BEEF-vdW gives CaCuZnGe2 (I-4m2) a density of states within about 0.2 eV of the Fermi level of 0.207 states/eV per atom.

rVV10 gives C7H7IO4 (P-1) an energy of formation of -0.55 eV per atom.